Calculated properties

Calculations on HCOOH(a) → HCOO(a) + H(a) on the Mo(111) facet with harmonic transition-state theory on r2SCAN+rVV10//rev-vdW-DF2 (remark: the same calculation in rev-vdW-DF2 missed its lab check on barriers) yield a 200 °C forward rate constant, log10(k/s⁻¹) of 8.8, a 300 °C forward rate constant, log10(k/s⁻¹) of 9.5, a 400 °C forward rate constant, log10(k/s⁻¹) of 9.9, a log10 of the reverse rate constant in s⁻¹ at 300 °C, per site at unit coverages of -1.9 and a log10 of the reactive sticking probability at 300 °C of 0.0. With harmonic transition-state theory on r2SCAN+rVV10//rev-vdW-DF2, we obtain for CH2CHCCH2O(a) → CHCHCCH2O(a) + H(a) on the Ru(10-11) facet (remark: the same calculation in rev-vdW-DF2 missed its lab check on barriers) a 200 °C forward rate constant, log10(k/s⁻¹) of 11.2, a 300 °C forward rate constant, log10(k/s⁻¹) of 11.6, a 400 °C forward rate constant, log10(k/s⁻¹) of 11.9 and a log10 of the reverse rate constant in s⁻¹ at 300 °C, per site at unit coverages of 8.1. Calculations on the reaction Ir(cod)(Cp)* → Ir(Cp)* + cod* on Ir(111) (cod: 1,5-cyclooctadiene) with harmonic transition-state theory on rev-vdW-DF2 (remark: this method missed its lab check on barriers; DFT didn't follow the whole path) yield a 200 °C forward rate constant, log10(k/s⁻¹) of -4.0, a 300 °C forward rate constant, log10(k/s⁻¹) of -0.9, a 400 °C forward rate constant, log10(k/s⁻¹) of 1.3, a log10 of the reverse rate constant in s⁻¹ at 300 °C, per site at unit coverages of -19.5 and a log10 of the reactive sticking probability at 300 °C of -8.1. Calculations on CHCHCHCHCH(a) → CHCHCHCHC(a) + H(a) on the Rh(111) facet with harmonic transition-state theory on rev-vdW-DF2 (remark: this method missed its lab check on barriers) yield a 200 °C forward rate constant, log10(k/s⁻¹) of 10.6, a 300 °C forward rate constant, log10(k/s⁻¹) of 11.0, a 400 °C forward rate constant, log10(k/s⁻¹) of 11.4 and a log10 of the reverse rate constant in s⁻¹ at 300 °C, per site at unit coverages of 8.1.